* orthorhombic LaErO3 [No. 62]: hybrid DFT (HSE06) (remark: 4f levels left out) calculated band gap 6.4 eV
* CsK5Mg6F18 [P4/mmm]: r2SCAN+rVV10 theoretical density 3.53 g/cm³, formation energy with respect to competing phases 10 meV per atom, E_coh 4.68 eV/atom